DFT results

Calculations on α-tantalum metal (+1% uniaxial deformation along [001]) with DFT-PBEsol yield a phonon-limited resistivity at 300 K of 12.7 μΩ cm. In the lab, unstrained Ta (bcc, Im-3m) shows a resistivity of 12.5 μΩ cm (298 K).

With DFT-PBEsol, we obtain for TiMoRu₃Co₃ (space group No. 115) a phonon-limited resistivity at 300 K of 19.3 μΩ cm.

With DFT-PBEsol, we obtain for PtPd2Au (space group P4/mmm) a phonon-limited resistivity at 300 K of 6.3 μΩ cm.

With DFT-r2SCAN, we obtain for RbAg₅ (space group No. 191) a phonon-limited resistivity at 300 K of 9.5 μΩ cm.

With DFT-r2SCAN, we obtain for BaIn₂ (space group No. 227) a phonon-limited resistivity at 300 K of 30.0 μΩ cm.

Calculations on V3Re5 (space group P4/mmm) with DFT-PBEsol yield a phonon-limited resistivity at 300 K of 19.6 μΩ cm.

Calculations on TiMo₂Ru (space group No. 139) with DFT-r2SCAN yield a phonon-limited resistivity at 300 K of 19.8 μΩ cm.

With DFT-r2SCAN, we obtain for Co₂Si₂Ge (space group No. 164) a phonon-limited resistivity at 300 K of 36.6 μΩ cm.